First-principles data

CoFe (R-3m) by DFT-PBEsol → D(E) averaged from about 0.4 eV below to about 0.4 eV above EF 1.374 states/eV per atom, maximum atom-resolved spin moment 1.497 μ_B; vs experiment: CoFe (Pm-3m): ordered moment 2.9 μB (for Fe)
PbCdO2, 2D form, -1% biaxial strain in its plane by HSE03 → theoretical minimum vertical band gap 3.648 eV
hexagonal aluminum nitride (#187) by rVV10 → Hill-averaged shear modulus GH 47.76 GPa, E_VRH 122.1 GPa, C11 403.1 GPa, C12 234.5 GPa, C13 21.27 GPa; vs experiment: AlN (P63mc): shear modulus 131 GPa (ceramic, average over several tests, plate impact tests), Young's modulus 330 GPa (commercial ceramic)
rhombohedral Ga2AlScN4 (#160), -0.8% biaxial strain in the (0001) plane by DFT-PBE → E_strained − E_unstrained 2.252 meV/atom, direction-averaged in-plane stress σip (positive for tension) -4.411 GPa